Formula & Symmetry & Case & Method & Density of states within about 0.2 eV of the Fermi level [states/eV per atom] \\
\hline
TiHfSi$_{4}$ & Amm2 & (010) facet, 3.6 Å thick film & PBEsol & 0.926 \\
TiTa$_{2}$Ge$_{2}$Si$_{4}$ & C222 & (001) facet, 6.7 Å thick film & PBE & 0.917 \\